Calculated properties

formula & symmetry & system & theory & remark & result \\
\hline
zinc-blende GaAs & F-43m & N on As's site next to interstitial H, net spin 1 μB at charge 0 and 0 μB at charge -1, in a metastable form at charge -1 & HSE06 & such energies were too low in their lab check & vertical absorption energy for exciting an electron from the defect at charge -1 to the conduction band 0.34 eV; vertical emission energy for radiative hole capture at charge state -1 1.01 eV \\
a-InGaZnO (In:Ga:Zn = 2:1:2) & - & O atom (bonded to 3 In and 1 Zn; 2.77 Å from the defect) at interstitial H (charge -1; as H on metal; nearest metals Zn at 1.7 Å, Ga at 2.0 Å, Zn at 2.0 Å, Ga at 3.1 Å and Zn at 3.2 Å) & r2SCAN & such values missed their lab check; a learned potential made the glass; usually not the lowest form at this charge & ¹⁷O NMR quadrupolar coupling parameter C_Q -2.47 MHz; EFG asymmetry parameter η 0.75 \\
a bilayer of GaSe-type GaInSe2 (Se-Ga-In-Se from the bottom) on ZrSe2 sliding from AbC AbbA to AbC BccB stacking & - & sites lettered from the bottom, anions in capitals, strained to a common lattice & rev-vdW-DF2 & not checked against measurements & cell parameter a 3.834 angstrom; change in the electrostatic potential step (top vacuum minus bottom vacuum) -30.0 mV; switchable P_2D (half the absolute change in vertical dipole per area) 0.133 pC/m \\
second intermediate in the aqueous cleavage of the Si-O bond of SiF3-OSiH3 (a cluster model of SiO2) by acetic acid & - & 3 further explicit waters, etchant at 1 mol/L, associative path; at this point: adduct & B3LYP-D4/C-PCM & - & distance between the central Si and the leaving O 1.743 angstrom \\
interstitial metal impurity, Y, in hydrogenated amorphous Si with 10 at.% H & - & total cell charge +2, mean over cells of the lowest-energy site & r2SCAN & a learned potential made the glass; charge or spin leaves the guest in some cells & net magnetic moment (spin) 1 Bohr magnetons \\
the reaction Co(Me-amd)2* → Co(CH3NC(CH2)NCH3)(Me-amd)* + H* on Si-terminated CoSi2(111) precovered with 5.4 CH3 per nm² & - & 1.49 nm² cell, Me-amd: N,N'-dimethylacetamidinate & harmonic transition-state theory on RPBE//rev-vdW-DF2 & the surface itself rearranges; may be too fast, as any rise to the separated fragments isn't counted & log10 of the reactive uptake coefficient at 300 °C, excluding site blocking by the layer -34.8 \\
amorphous In-Zn oxide (In:Zn = 5:1) & - & In atom (bonded to 5 O; 2.69 Å from the defect) at an O vacancy (charge +2; the missing O was bonded to 4 In; nearest metals In at 2.3 Å, In at 2.7 Å, In at 2.7 Å, In at 2.8 Å and In at 3.4 Å) & r2SCAN & such values missed their lab check, which had only other elements; a learned potential made the glass & nuclear quadrupole interaction constant C_Q(¹¹⁵In) 246 MHz; EFG asymmetry parameter η 0.24 \\
cubic tantalum carbide & Fm3̄m & random distribution of Mo on the Ta sublattice, mean over directions with stationary atoms, defect-to-lattice-site ratio 12.0:100, or 24% of the tantalum positions & LDA + Kubo-Greenwood on PBEsol geometries & - & electrical resistivity in the T → 0 limit 67.2 μΩ cm; concentration-normalised residual resistivity of the defects 5.6 μΩ cm per % of sites \\
amorphous In2O3 & - & O atom (bonded to 4 In; 3.71 Å from the defect) at an O vacancy (charge +2; the missing O was bonded to 3 In; nearest metals In at 2.1 Å, In at 2.2 Å, In at 2.5 Å, In at 3.4 Å and In at 3.8 Å) & r2SCAN & not checked against measurements; a learned potential made the glass; without the cell's charged background, about 0.2 eV higher per unit of positive charge; with the core hole its sign may differ & O 1s BE shift (initial state only) vs. mean O BE of the defect-free film -0.17 eV; initial-state O 1s core-level shift (CLS) from the same atom's binding energy in the pristine structure -0.14 eV \\
bilayer of MoSSe (S-Mo-Se from the bottom) on MoSSe (Se-Mo-S from the bottom) sliding from AbA BcB to AbA CaC stacking & - & -2% in-plane biaxial strain, sites labeled bottom to top, uppercase for anions and lowercase for cations & LDA & not checked against measurements & lattice parameter fixed to that of the isolated monolayer at the same strain 3.118 angstrom; change in the electrostatic potential step (top vacuum minus bottom vacuum) 186.4 mV; switchable P_2D (half the absolute change in vertical dipole per area) 0.825 pC/m; energy barrier for interlayer sliding 19.72 meV per unit cell; interlayer sliding barrier per unit area 2.343 meV/Å^2; interlayer shear strength 668 MPa \\
aqueous cleavage of the Si-B bond of Si(OH)3-BH3⁻ (a cluster model of boron-doped silicon) by F⁻ & - & dissociative route in 1 M etchant with 3 extra explicit solvent waters & DLPNO-CCSD(T)/CBS//B3LYP-D4 plus ωB97M-V/SMD solvation & this method missed its lab check; the change with temperature is unreliable; continuum solvation is poor at so high a charge & log₁₀(k_TST/s⁻¹) per bond (80 °C, [etchant] = 1 M) -12.2 \\
wurtzite ZnO & P63mc & Pt on Zn's site, charge -1, spin 1/2, about Cs symmetry, nucleus: O with 4 Zn at 1.94 to 1.99 Å, 3.18 Å from the atom with the most spin & r2SCAN on HSE06 geometries & - & ¹⁷O quadrupole coupling constant 0.68 MHz; Voronoi spin population of the atom 0.011 electrons \\
bare monoclinic WO3(001) & - & ordered monolayer of the phosphonic acid C7H9O3P (R-PO(OH)2 → RPO3H* + H*, R = benzyl, H* on a surface anion), 3.69 molecules per nm², 2 per cell & rev-vdW-DF2 & protons moved, so the layer isn't quite the equation's product & ⟨N_bonds⟩ (molecule–surface) 1 per molecule; average O–W bond length (molecule–surface) 2.17 angstrom \\
ligand-exchange pathway from AlHF₂ + BH₃ to AlH₂F + BH₂F in the gas phase & - & - & collision-limit rate theory on r2SCAN-D4//ωB97X-D3(BJ) & not checked against measurements; no saddle was found, and the real rate may be far lower; the pair may be trapped as a complex & log10 rate constant (upper bound, cm3 molecule-1 s-1, 100 °C, high-P limit) -13.8; log10 rate constant (upper bound, cm3 molecule-1 s-1, 200 °C, high-P limit) -12.7; log10 rate constant (upper bound, cm3 molecule-1 s-1, 300 °C, high-P limit) -12.0; log10 rate constant (upper bound, cm3 molecule-1 s-1, 400 °C, high-P limit) -11.5 \\
MgO(100) (clean surface) & - & F atom (bonded to C, and to Mg of the surface; F-C 1.44 Å, F-surface Mg 2.22 Å; one of 2 alike) of intact adsorbed hexafluorobutadiene, coverage 0.71 × 10¹⁴ cm⁻² & PBEsol ΔSCF on r2SCAN+rVV10 geometries & not checked against measurements; at best metastable, as a reacted form is lower & F 1s core-electron binding-energy shift relative to molecular C₄F₆ in the gas phase, F bound to C at 1.31 Å -3.72 eV \\
BAs:Mg (F-43m, [Mg] = 1.1×10²¹ cm⁻³, 3.12% of the B sublattice) & - & periodic dopants in charge state q = 0, undoped lattice parameters from r2SCAN, w/o SOC & HSE06 on r2SCAN geometries & this method missed its lab check & m_opt (pristine host, rigid-band model, equal hole density) 0.352 m0; ħω_p (unscreened, undoped host in the RBA, equal hole density) 2.11 eV \\
aqueous-phase scission of the zirconium–oxygen bond in Zr(OH)₃-OZr(OH)₃ (a molecular model for ZrO₂) by the OH⁻ ion & - & 6 more waters included explicitly, 1 mol dm⁻³ etchant, proceeds by hydrolysis & PBE0-D3(BJ)/SMD//B3LYP-D4 & this method missed its lab check; the change with temperature is unreliable; the metal has fewer neighbors than in many solids, so may react far more easily than its film; the metal may hold too few waters; ωB97M-V's barriers on metals are below measured ones; forms with a further bridge, which can be much lower, were left out & log₁₀(k_TST/s⁻¹) per bond (80 °C, [etchant] = 1 M) 7.4 \\
one adsorbed B atom on an Au(100) substrate & - & - & r2SCAN+rVV10 & not checked against measurements & ΔE_ads from the free atom (negative = exothermic) -5.483 eV \\
beta-gallium oxide & C2/m & Fe substitutional on Ga paired with a Zn substitutional on Ga, charge 0, spin 2, on the Ga site with 4 O at a mean 1.84 Å and the Ga site with 6 O at a mean 2.00 Å, about C1 symmetry, nucleus: O with 2 Ga at 1.85 to 1.86 Å and 1 Fe at 1.92 Å, 1.92 Å from the atom with the most spin & DD-PBE0 on HSE06 geometries & - & ¹⁷O isotropic hyperfine coupling constant -13.4 MHz; ¹⁷O dipolar hyperfine coupling T (A∥ = a_iso + 2T) 1.49 MHz; ¹⁷O quadrupole coupling constant 6.58 MHz; Voronoi spin population of the atom 0.069 electrons \\
tetragonal copper dialuminide & I4/mcm & random distribution of Ta on the Al sublattice, 6.2 defects per 100 lattice sites, i.e. 9% of the Al sublattice & r2SCAN on PBEsol geometries & - & N(E_F) 0.35 states/(eV atom) \\
amorphous In-Zn-O with In:Zn = 2:1 & - & O atom (neighbours Zn at 1.93 Å (which has 4 O), Zn at 2.02 Å (4 O), Zn at 2.06 Å (4 O), In at 2.14 Å (5 O)), non-defective cell, melt-quench realization 8, spectrum broadened by 1 eV, photon energies calibrated using the experimental ZnO peak & r2SCAN with a full core hole & such values missed their lab check; a learned potential made the glass & O K-edge onset energy (σ = 0.25 Mb) 532.17 eV; absorption-weighted mean photon energy ⟨E⟩ at the O K edge from 528 to 548 eV 538.40 eV; E_peak (O K-edge XAS, peak 1 of 2) 534.3 eV; position of the 2nd of 2 oxygen K-edge absorption peaks 545.9 eV \\
Ir(111) (clean surface) & - & ordered monolayer of the carboxylic acid C13H23F3O2 (R-COOH → RCOO* + ½ H2, R = 12,12,12-trifluorododecyl), Γ = 3.14 molecules nm⁻², 1/cell & optB88-vdW on rev-vdW-DF2 geometries & not checked against measurements; noisy by about 0.05 eV & bare-substrate work function 5.78 eV \\
bare (101̄0)-oriented AlN surface & - & ordered monolayer of the phosphonic acid C6H7O3P (R-PO(OH)2 → RPO3H* + H*, R = phenyl, H* on a surface anion), Γ = 3.24 molecules nm⁻², 1/cell & rev-vdW-DF2 & this kind of calculation missed its lab check; protons moved, so the layer isn't quite the equation's product & monolayer thickness d between the uppermost atoms of the uncoated substrate and of the molecules, neglecting H 6.5 angstrom \\
gas-phase silylation reaction HfI₄ + SiH₂Cl₂ → Hf(SiHCl₂)I₃ + HI & - & - & transition-state theory with Eckart tunneling on ωB97M-V//ωB97X-D3(BJ) & not checked against measurements & log10 of the per-collision reaction probability at 100 °C in the high-pressure limit -29.5; log10 of the per-collision reaction probability at 200 °C in the high-pressure limit -24.3; log10 of the per-collision reaction probability at 300 °C in the high-pressure limit -20.9; log10 of the per-collision reaction probability at 400 °C in the high-pressure limit -18.5 \\
cubic zirconium carbide & Fm3̄m & Fᵢ diffusion, resting state: F_C + kicked-out C & r2SCAN+rVV10 + harmonic transition-state theory on rescaled r2SCAN geometries and vibrations & not checked against measurements; most of the impurity would be trapped at vacancies, so a measured diffusivity would be lower; reaching this path from the most stable site may cost more & common logarithm of the diffusion constant in m² s⁻¹ at 100 °C -51.0; common logarithm of the diffusion constant in m² s⁻¹ at 400 °C -31.7; common logarithm of the diffusion constant in m² s⁻¹ at 800 °C -22.8; diffusion E_a (local Arrhenius slope, 400 °C) 3.21 eV; log10 D_0 (D_0 in m²/s, T = 400 °C) -7.7 \\
otherwise H-covered Ge(001)-2×1 & - & reaction AsH2C(CH3)3(g) → AsHC(CH3)3* + H* (dissociative adsorption; AsHC(CH3)3 goes to the Ge atom and H to the Sn atom) at the two atoms of one dimer (bare Ge and bare Sn), 2.56 nm² cell & transition-state theory on r2SCAN+rVV10 & this method missed its lab check on barriers & log₁₀ of the first-order rate constant for reaction from the adsorbed state, in s⁻¹, at 300 °C 6.3; log₁₀ of the first-order rate constant for reaction from the adsorbed state, in s⁻¹, at 400 °C 7.3; log₁₀ of the first-order rate constant for reaction from the adsorbed state, in s⁻¹, at 500 °C 8.0 \\
gas-phase protolysis SiH(N(CH3)2)3 + CH3SH → SiH(N(CH3)2)2(SCH3) + HN(CH3)2 & - & - & ωB97X-D3(BJ) & - & Si–N interatomic distance for the bond that reacts in the first reactant 1.72 angstrom; Si–N Mayer bond order in the first reactant (reacting bond) 1.14; Hirshfeld atomic charge on silicon in reactant 1 0.41 e; length of the hydrogen–sulfur bond that reacts in the second reactant 1.34 angstrom; Mayer bond order of the reacting H-S bond in the second reactant 0.98 \\
the reaction Si3H8* → SiH3SiH2* + SiH3* on Co/Si-terminated CoSi(100) precovered with 13.7 Si per nm² & - & 1.17 nm² cell & RPBE//rev-vdW-DF2 & not checked against measurements & reaction energy with each species adsorbed separately -1.55 eV \\
amorphous InGaZnO4 & - & reaction Zn-O + NH3 → Zn-NH2 + H-O of one molecule with one Zn-O bond, at one 1.97 Å bond picked for a low transition state, with the attacked Zn bonded to 5 O, and the leaving O to 2 Zn, 1 Ga and 1 In at angles of 91°, 104° and 148° to the bond & r2SCAN on r2SCAN+rVV10 geometries & barely checked against measurements; a learned potential made the glass; other bonds change too; probably about 0.2 eV too low, to judge by coupled cluster on molecules; the search is unsure in glasses with a metal; includes the molecule's move from another atom, where it may react more easily; the attacked bond doesn't fully break; a higher saddle may lie on the way & reaction barrier measured from the molecule's most stable state beside the bond 0.65 eV \\
clean h-La₂O₃(0001) surface & - & ordered monolayer of the carboxylic acid C5H10O2 (R-COOH → RCOO* + H*, R = butyl, H* on a surface anion) & r2SCAN+rVV10 on rev-vdW-DF2 geometries & this kind of calculation missed its lab check; at one density or more, includes a rearrangement of the surface & energetically most favorable coverage on a per-molecule basis (out of 2.99, 3.74 and 4.99) 3.74 molecules/nm² \\
baddeleyite (zirconia) & - & F substitutional on O paired with a Nb substitutional on Zr, charge 0, spin 1, on the O site with 3 Zr at a mean 2.09 Å, about C1 symmetry, nucleus: Zr with 7 O at 2.06 to 2.27 Å, 3.38 Å from the atom with the most spin & r2SCAN on HSE06 geometries & hardly checked against measurements for such a metal; the isotropic part lacks core polarization; in a test radical the isotropic part was over 25% off the all-electron value & anisotropic component (A∥ − A_iso)/2 of the ⁹¹Zr hyperfine tensor 0.24 MHz \\
adsorbate-free W (110) facet & - & surface W atom (bonded to H and 10 W; level with the adsorbate-free surface's top heavy atom; one of 2 alike) beside the adsorbed product of the step N2H4 → NHNH2* + H* (N2H4 dissociates at a bond to H), coverage 0.88 × 10¹⁴ cm⁻² & PBEsol ΔSCF on r2SCAN+rVV10 geometries & its lab check passed, but had no case like this; the product may have lower forms & W 4f7/2 binding energy (referenced to the Fermi level, calibrated to one measured line) 31.17 eV; XPS chemical shift of W 4f7/2 from the substrate component -0.22 eV \\